Computed values

triclinic NpBr4Cl2 (space group P-1, No. 2) by r²SCAN+rVV10 -> effective hole mass at 10 degrees from the direction perpendicular to the a–c plane 1.9 mₑ, hole effective mass at 10° from [10−1] 6.9 mₑ, hole effective mass at 5° from [101] 16 mₑ
triclinic C44H26 (space group P-1, No. 2) by r²SCAN+rVV10 -> hole effective mass at 12° from [111] 0.67 mₑ, hole effective mass at 15° from [01−1] 1.4 mₑ, hole mass 10° off the a-axis 4.0 mₑ
orthorhombic ZnSnSbP (space group I212121, No. 24) by r²SCAN+rVV10 -> m_h* along b 0.15 mₑ, a-axis hole mass m_h,a 0.22 mₑ, hole effective mass along [001] 0.39 mₑ
orthorhombic SrCaHf2O6 (space group Pmc21, No. 26) by DFT (r2SCAN) -> a-axis hole mass m_h,a 2.6 mₑ, hole effective mass along [001] 3.5 mₑ, m_h* along b 5.6 mₑ
monoclinic Rb3NaFe2Cl8 (space group C2/m, No. 12) by r²SCAN+U+rVV10 -> m_h* along b 10 mₑ
orthorhombic SrSi2O5 (space group Cmce, No. 64) by DFT (r2SCAN) -> a-axis hole mass m_h,a 0.81 mₑ, m_h* along b 6.9 mₑ, hole effective mass along [001] 28 mₑ
K2ZnSnBr6 (space group R3) by r²SCAN+rVV10 -> m_h* (ab plane) 5.8 mₑ, hole effective mass along [001] 1.4 mₑ
rhombohedral FeZr3F15 (space group R-3c, No. 167) by r²SCAN+U -> m_h* (ab plane) 9.8 mₑ, hole effective mass along [001] 12 mₑ
triclinic C26H32B2N2P2 (space group P-1, No. 2) by r²SCAN+rVV10 -> effective hole mass at 21 degrees from the direction perpendicular to the a–c plane 9.9 mₑ, hole effective mass at 17° from [101] 16 mₑ, hole effective mass at 19° from [10−1] 24 mₑ
rhombohedral Cs3NaU3S8 (space group R-3m, No. 166) by r²SCAN+rVV10 -> m_h* (ab plane) 7.5 mₑ
monoclinic PbEuI4 (space group P2/m, No. 10) by r²SCAN+rVV10 -> m_h* along b 10 mₑ
rhombohedral Sn2AsP (space group R3m, No. 160) by r²SCAN+rVV10 -> m_h* (ab plane) 2.4 mₑ, hole effective mass along [001] 0.17 mₑ
trigonal CaRhIrO6 (space group P-31c, No. 163) by DFT (r2SCAN) -> m_h* (ab plane) 4.6 mₑ, hole effective mass along [001] 14 mₑ
wurtzite CdTe (space group P63mc) by r²SCAN+rVV10 -> m_h* (ab plane) 0.76 mₑ, hole effective mass along [001] 1.1 mₑ; vs experiment: CdTe (F-43m): hole mass 0.72 m_e; CdTe (zincblende, F-43m): hole mass 0.66 m_e
monoclinic KAlGe3O8 (space group Cm, No. 8) by DFT (r2SCAN) -> hole mass 19° off the a-axis 1.6 mₑ, m_h* along b 3.0 mₑ, hole effective mass at 19° from the normal to the ab plane 3.4 mₑ
monoclinic LaGaBr4 (space group C2/m, No. 12) by r²SCAN+rVV10 -> hole effective mass along [001] 0.60 mₑ, m_h* along b 4.2 mₑ, hole effective mass along a* 34 mₑ
orthorhombic Cu2GeSe3 (space group Cmc21, No. 36) by DFT (r2SCAN) -> hole effective mass along [001] 0.86 mₑ, m_h* along b 0.99 mₑ, a-axis hole mass m_h,a 2.3 mₑ; vs experiment: Cu2GeSe3 (Imm2): hole mass 0.4 m_e
monoclinic C12H11ClN4O2Pd (space group C2/m, No. 12) by r²SCAN+rVV10 -> a-axis hole mass m_h,a 19 mₑ, m_h* along b 36 mₑ
α-Mn2V2O7 (space group P-1) by r²SCAN+U -> hole eff. mass (9° from bc-plane normal) 2.3 mₑ, hole effective mass at 12° from [011] 5.5 mₑ, effective hole mass at 27 degrees from the direction perpendicular to the a–c plane 16 mₑ
hexagonal NH4VBr3 (space group P63, No. 173) by r²SCAN+U+rVV10 -> m_h* (ab plane) 11 mₑ, hole effective mass along [001] 3.9 mₑ
triclinic Rb4Th2(P2Se6)3 (space group P-1, No. 2) by r²SCAN+rVV10 -> hole effective mass at 7° from [110] 1.2 mₑ, hole effective mass at 5° from [1−10] 2.2 mₑ, hole effective mass perpendicular to the ab plane 49 mₑ
triclinic Li6Pd2O7 (space group P-1, No. 2) by DFT (r2SCAN) -> hole mass 6° off the a-axis 1.7 mₑ, hole effective mass at 21° from [011] 2.8 mₑ, hole effective mass at 10° from [01−1] 7.8 mₑ
K3Na3CdBr8 (space group R-3m) by r²SCAN+rVV10 -> m_h* (ab plane) 3.2 mₑ, hole effective mass along [001] 8.4 mₑ
monoclinic CsMgVBr6 (space group C2, No. 5) by r²SCAN+U+rVV10 -> hole mass 4° off the a-axis 9.9 mₑ, m_h* along b 10 mₑ, hole effective mass at 4° from the normal to the ab plane 50 mₑ